{"formula": "the reactant complex of the gas-phase protolysis CuI + CH3CH(CH3)OH → Cu(CH3CH(CH3)O) + HI", "case": "singlet", "xc": "ωB97X-D3(BJ)", "d(Cu–I) for the bond broken by the reaction [Å]": 2.37, "Cu-I Mayer bond order (bond broken by the reaction)": 1.03, "d(H–O) for the bond broken by the reaction [Å]": 0.97, "H-O Mayer bond order (bond broken by the reaction)": 0.95, "Cu–O distance (bond formed in the reaction) [Å]": 1.98, "bond order (Mayer) of the Cu–O bond formed on going from reactants to products": 0.35}